Computed values

Compound & Space group & Case & Theory & Remark & Result \\
\hline
Al$_{3}$Sc & Pm$\bar{3}$m & manganese diffusion via vacancies, on Al's site, paired with a vacancy of Al & PBEsol on r²SCAN geometries & not checked against measurements; activation energies built on it missed their lab check & migration barrier (in all three dimensions) 1.33 eV; top of the highest hop in which the guest moves (above the lowest guest-vacancy pair) 1.33 eV \\
gas-phase reaction Al(NEt2)3 → AlH(NEt2)2 + EtN=CHMe & - & - & r²SCAN-D4//PBE0-D3(BJ) & not checked against measurements & reaction enthalpy at 298 K 147.5 kJ/mol \\
amorphous In-Ga-O with In:Ga = 3:1 & - & Ga atom (bonded to 6 O; to 5 O without the defect; 3.95 Å from the defect) at an O vacancy holding one H (charge -1; as H on metal; the missing O was bonded to 3 In and 1 Ga; nearest metals Ga at 1.3 Å, In at 1.7 Å, In at 2.6 Å, In at 2.6 Å and In at 3.7 Å) & r2SCAN & such values missed their lab check; a learned potential made the glass; metals trap two of the electrons, and in HSE06 such forms are almost never as stable as charge +1 & quadrupole coupling C_Q of ⁷¹Ga -4.5 MHz; field-gradient asymmetry η 0.36 \\
the gas-phase reaction BMe2(NHMe) → BHMe2 + HN=CH2 & - & - & ωB97M-V//PBE0-D3(BJ) & not checked against measurements & activation enthalpy at 298 K (one step) 255.6 kJ/mol; Gibbs energy of activation at 298 K and 1 bar (one step) 259 kJ/mol; Gibbs energy of activation at 500 K and 1 bar (one step) 260 kJ/mol; Gibbs energy of activation at 700 K and 1 bar (one step) 262 kJ/mol \\